Calculated properties

Crystal  Symmetry  System  Method  Result
RhGd2As3  Pnma  -  PBE+U  net magnetization 0.0 μ_B/atom
CdZnSe2  P3m1  -0.5% biaxial strain in the (0001) plane  Stillinger-Weber (force field)  lowest optical-branch frequency at the BZ center (negative for an imaginary mode) 74.15 1/cm